Calculated properties

1. WReS3Te (#11): rVV10 near-Fermi-level density of states (DOS, window half-width ≈ 0.4 eV) 0.407 states/eV per atom